Simulation summary

| Formula | Symmetry | System | Functional | Theoretical bandgap energy [eV] |
|---|---|---|---|---|
| Ca3Hf2Se7 | I4/mmm | - | HSE06 | 0.5 |
| ZrW2TiC4 | C2/m | - | LDA | 0.0 |
| K2LiCrH6 | P-3m1 | - | mTASK | 4.5 |
| Au4Ag3 | Immm | - | HSEsol | 0.0 |
| C4H6N2S2Ge | Pmmn | using the C4H6N2S2Sn cell parameters | HSE06+D3 | 4.6 |
| Sr4N2FI | R-3m | using the Sr4N2FBr cell parameters | AM05 | 1.8 |
| PbSnMgTe3 | Imm2 | - | GW (G₀W₀@HSE06) | 0.5 |
| Fr2TiH6 | P-3m1 | - | HSE06 | 3.1 |